DFT results

We ran r²SCAN on RbHS (R3m) (at 3 GPa) and found that its enthalpy difference with respect to the Cmcm structure is 12.16 meV/atom.